Calculated properties

formula  space group  functional  remark  energy of mixing from RhPd4 and CoPd4 in the R-3m structure [meV/atom]
CoRh2Pd12  C2/m, no. 12  hybrid DFT (HSE06)  doubtful: it includes the strain energy of another functional's geometry  -66.25